Calculated properties

compound, system, functional, remark, result
"GaN, layered hexagonal, buckling suppressed by constraint, cation-site dopants Mg (8.33%) and Hf (8.33%)", "clamped to the wurtzite phase's (0001) plane at +2% biaxial strain, one quasi-random Ga40Mg4Hf4N48 cell", r²SCAN+rVV10, -, volume per cation site 22.50 Å³; c/a ratio 1.455; mean in-plane stress (positive if tensile) -8.6 GPa
baddeleyite-type hafnium oxide, "pair made of tantalum at the hafnium position and nitrogen at the oxygen position, on the O site with 3 Hf neighbours at a mean 2.08 Å, net spin 1 μB at charge +3 and 0 μB at charge +2, in a metastable form at charge +3", r²SCAN, one charge is never the lowest (negative U); the pair isn't bound at some charges; such energies were too low in their lab check, vertical emission energy if radiative (electron capture at charge +3) 2.77 eV
the reaction Ni(tmeda)Cl2* → NiCl2* + tmeda* on Al/Ni-terminated NiAl(110) precovered with 5.5 C2H5 per nm², "1.64 nm² cell, tmeda: tetramethylethylenediamine", r²SCAN+rVV10//rev-vdW-DF2, "the same calculation in rev-vdW-DF2 missed its lab check on clean surfaces' barriers; the layer has a lower arrangement that the search missed; the search may have missed a lower arrangement of the layer; any barrier to entering the layer is left out; DFT didn't follow the whole path; may be bound too weakly, as this method favours another spin", energy of the transition state relative to the gas-phase reactant 0.02 eV
reaction (CH₃)₂NNH₂* → CH₃N(CH₂)NH₂* + H* on Rh(111) precovered with 1.3 hfac per nm², "1.57 nm² cell, hfac: hexafluoroacetylacetonate", rev-vdW-DF2, this method missed its lab check on clean surfaces' barriers; any barrier to entering the layer is left out, energy of the transition state relative to the gas-phase reactant -1.52 eV
α-alumina, "pair made of germanium at the aluminum position and fluorine at the oxygen position, charge -1, spin 1/2, about C1 symmetry, nucleus: F with 3 Al at 1.80 to 2.02 Å, part of the defect, 2.24 Å from the atom with the most spin", r²SCAN on HSE06 geometries, this charge is never the stable one; in a test radical the isotropic part was over 25% off the all-electron value, isotropic ¹⁹F hyperfine coupling a -113 MHz; axial ¹⁹F hyperfine coupling b (A∥ = a + 2b) 24.4 MHz
amorphous SiO₂ slab carrying 4.1 F atoms per nm² of surface, "etch step (*O)SiF3 + CH3F(g) → *OCH3 + SiF4(g) (CH3F breaking the last Si-O back bond; once the site has reacted with 2 HF), at the Si that starts bonded to F at 1.56, F at 1.57, F at 1.57 and O at 1.60 Å, whose 1.60 Å bond breaks, 1.45 nm² cell", HSE06-D3(BJ)//r²SCAN+rVV10, "r2SCAN+rVV10 missed its lab check on barriers; one patch of a glass that a learned potential made; one site of one small amorphous model; the surface is metastable, as it has a lower form", activation barrier (from the adsorbed state) 3.05 eV; transition-state energy (relative to the separated reactants) 2.71 eV; reverse barrier (from the adsorbed products) 2.71 eV
polar orthorhombic HfO₂ (space group 29) with cation-site La at 6.25% and compensating O vacancies on 1.56% of the O sublattice, "(001) film at 0% biaxial strain, one quasi-random Hf30La2O63 cell, single domain, axis 1 the long one and 3 along the polarization as counted from fluorite", r²SCAN, not checked against measurements, piezoelectric constant e33 -1.35 C/m²; piezoelectric constant e31 -1.91 C/m²; piezoelectric constant e32 -1.54 C/m²; piezoelectric constant e15 -0.40 C/m²; piezoelectric constant e24 0.55 C/m²
amorphous In-Zn oxide (In:Zn = 1:2), "In atom (bonded to 5 O; 3.20 Å from the defect) at an O vacancy holding two H (charge 0; as two H on metals; the missing O was bonded to 1 In and 3 Zn; nearest metals Zn at 1.8 Å, In at 1.8 Å, Zn at 2.2 Å, Zn at 2.7 Å and In at 3.2 Å)", r²SCAN, "such values missed their lab check, which had only other elements; a learned potential made the glass", quadrupole coupling C_Q of ¹¹⁵In 266 MHz; field-gradient asymmetry η 0.62